First-principles data

## orthorhombic La₄P₃O₄ (#38)
r2SCAN meta-GGA results
nearest-neighbour spacing d(P–P): 2.16 Å
shortest La–O distance: 2.33 Å